formula & symmetry & case & method & remark & result \\
\hline
α-Al2O3 & R-3c & rhodium on the aluminum site (Rh_Al), charge +2, spin 1, about C1 symmetry, nucleus: O with 3 Al at 1.90 to 2.08 Å and 1 Rh at 1.95 Å, 1.95 Å from the atom with the most spin & HSE06 & - & p-projected spin magnetization within the atom's PAW sphere 0.039 electrons \\
alpha-quartz SiO2 & P3221 & aluminum–tin complex (Al_Si–Sn_Si), net spin moment: 2 μB for charge +1, 1 μB for charge 0, metastable defect configuration for charge 0 & r²SCAN & one charge would lose its carrier to a band; depends on the cell's size; from an extrapolated curve; such values missed their lab check & E(q = +1, Req of q = 0) − E(q = +1, Req of q = +1) 0.39 eV; Huang–Rhys factor on the q = +1 potential energy surface, starting from the q = 0 structure 7.1 \\
non-crystalline WO3 & - & reaction W-O + HCl → W-Cl + H-O of one molecule with one W-O bond, at one 1.7 Å bond picked for a low transition state, with the attacked W bonded to 4 O, and the leaving O to 1 W & PBE0-D3(BJ) on r²SCAN+rVV10 geometries & a learned potential made the glass; its cells are open ones, with large voids; the molecule splits at another bond first; the attacked bond doesn't fully break & computed Eg(Γ) of the product cell 4.27 eV \\
InGaZnO4 in a low-density amorphous state at 5.24 g/cm³ & - & O atom (bonded to 2 In and 2 Zn; 3.98 Å from the defect) at an O vacancy with one H 3.1 Å away (charge -1; as H on metal; the missing O was bonded to 1 In, 2 Ga and 1 Zn; the metals nearest to the vacant site are Zn at 1.6 Å, In at 2.0 Å, Ga at 2.3 Å, In at 3.2 Å and Ga at 3.4 Å) & HSE06 on r²SCAN geometries & such values missed their lab check; a learned potential made the glass; it may ionize in a larger cell; metals trap two of the electrons, and in HSE06 such forms are almost never as stable as charge +1 & ¹⁷O NMR quadrupolar coupling parameter C_Q 3.24 MHz \\
a shorted capacitor of polar (Pca21) Hf0.5Zr0.5O2 (001) between Hf(0001) electrodes & - & 8 cation planes thick, ordered alloy, hcp Hf strained to fit the film, abrupt single-domain model, polarization counted from cubic fluorite & LDA on r²SCAN+rVV10 geometries & not checked against measurements; the electrode is strained by up to 5.1% & out-of-plane electric field E_film (negative if opposed to the polarization P) 3.1 MV/cm \\
H solute at the Σ19(331)[1-10] STGB in fcc Cu & - & interstitial site, solute coverage 0.9 atoms/nm² & LAK + Landauer transport & the same calculation in r2SCAN missed its lab check on pure metals' clean boundaries; may not be converged & additional specific resistance due to the solute 0.017 fΩ m²; specific resistance 0.281 fΩ m²; ⟨R⟩, average electron reflection probability 24.5 %; area-normalised Landauer conductance, G/A 0.8719 ×10¹⁵ S/m² \\
an extra F atom in amorphous W36Si14N50 & - & mean over cells & r²SCAN & not checked against measurements; the glass itself settled at a site, which makes this unsure; a most stable site has a host atom moved to another place, and a lower one may have been missed; a cell of the glass isn't fully settled; a learned potential made the glass & ZPE correction to the solution energy at the lowest-energy site, relative to gaseous F2 0.03 eV \\
amorphous InGaZnO_x (In/Ga/Zn molar ratio 2/3/1) & - & nearest metal to an H on metal at an O vacancy holding one H (charge -1; with two electrons trapped on metals) & HSE06 on r²SCAN geometries & such values missed their lab check; a learned potential made the glass; some sites may ionize in a larger cell; some sites include a lasting rearrangement of the glass; most sites are probably less stable than at charge +1 & zinc-67 quadrupolar coupling magnitude C_Q averaged across 4 sites where the atom is zinc 30.9 MHz; minimum magnitude of the ⁶⁷Zn quadrupolar coupling constant C_Q over 4 sites where that atom is Zn 18.1 MHz; largest absolute ⁶⁷Zn quadrupole coupling constant C_Q among 4 sites occupied by Zn 49.1 MHz; spread (1 s.d.) in the absolute value of the nuclear quadrupole coupling constant C_Q of ⁶⁷Zn among 4 sites where the atom is zinc 15.3 MHz \\